Task: estimate the r2SCAN+rVV10 result for P42/mmc PtS(101) on P41212 SiO2(001).
Answer: shortest nearest-neighbour distance across the interface 2.19 Å

Q: What does r2SCAN+rVV10 give for P-3m1 PtSe2(0001) on P21/m PbTi3O7(001)?
A: The shortest nearest-neighbour distance across the interface is 2.79 Å and the interface dipole is -0.66 eV.

Task: estimate the r2SCAN+rVV10 result for R32 Ni3S2(10-11) on Pna21 BiInO3(110).
Answer: shortest nearest-neighbour distance across the interface 1.94 Å and interface dipole 1.05 eV

Task: estimate the r2SCAN+rVV10 result for La2Zr2O7(110) covered by PrH2(110).
Answer: shortest nearest-neighbour distance across the interface 2.10 Å and interface dipole -0.58 eV

Task: estimate the r2SCAN+rVV10 result for SnF4(001) covered by Ru(10-10).
Answer: shortest nearest-neighbour distance across the interface 2.14 Å and interface dipole -2.15 eV

Q: What does r2SCAN+rVV10 give for KTbS2(10-14) covered by Ta(110)?
A: The shortest nearest-neighbour distance across the interface is 2.52 Å and the interface dipole is 2.19 eV.

Q: What does r2SCAN+rVV10 give for ScAlN2(010) [wurtzite (10-10)] covered by Ru7B3(11-20)?
A: The shortest nearest-neighbour distance across the interface is 1.45 Å and the interface dipole is 2.18 eV.

Q: What does r2SCAN+rVV10 give for monoclinic Ga2O3(100) covered by Ir(100)?
A: The shortest nearest-neighbour distance across the interface is 2.29 Å and the interface dipole is 1.00 eV.

Task: estimate the r2SCAN+rVV10 result for Nb2O5(100) covered by LaRh2(111).
Answer: shortest nearest-neighbour distance across the interface 2.15 Å and interface dipole -2.00 eV

Q: What does r2SCAN+rVV10 give for hexagonal CdSe(10-10) covered by TbTe(100)?
A: The shortest nearest-neighbour distance across the interface is 2.86 Å and the interface dipole is -1.21 eV.

Q: What does r2SCAN+rVV10 give for GeAsSe(001) covered by HfN(100)?
A: The shortest nearest-neighbour distance across the interface is 2.70 Å and the interface dipole is -2.44 eV.

Task: estimate the r2SCAN+rVV10 result for P63/mcm Hf5Si3(0001) on P4/nmm LaOF(101).
Answer: shortest nearest-neighbour distance across the interface 2.05 Å and interface dipole 1.56 eV

Q: What does r2SCAN+rVV10 give for R-3m Ti8C5(0001) on R3m MoS2(0001)?
A: The shortest nearest-neighbour distance across the interface is 2.43 Å and the interface dipole is -0.34 eV.

Task: estimate the r2SCAN+rVV10 result for SiS2(100) covered by hexagonal C(0001).
Answer: shortest nearest-neighbour distance across the interface 3.35 Å and interface dipole -0.10 eV

Task: estimate the r2SCAN+rVV10 result for Pnma PtSi(101) on Pm-3m KNiF3(110).
Answer: shortest nearest-neighbour distance across the interface 2.27 Å and interface dipole -0.06 eV

Q: What does r2SCAN+rVV10 give for SrCaSi(100) covered by Ta2Se3(10-1)?
A: The shortest nearest-neighbour distance across the interface is 2.97 Å and the interface dipole is 2.26 eV.